First-principles data

Within Hartree-Fock, Ba2CdO3 in Immm, #71 is found to have a calculated band gap of 10.8 eV.

Within PBEsol+DMFT, Ir8PdPt in P4/m, #83 is found to have a calculated band gap of 0.0 eV.

ScAgTiS4 in Imma, #74 was studied in DFT-HSE06, where its calculated band gap equals 0.6 eV.

La3YAl8 in P3m1, #156 was studied in DFT-HSE06, where its calculated band gap equals 0.0 eV.